First-principles data

C34H44 (P-1, triclinic), under 1 GPa pressure | HSE06+D3 | distance from carbon to the furthest atom in its first coordination sphere: 1.499 Å | ΔV/V_0: -6.772 %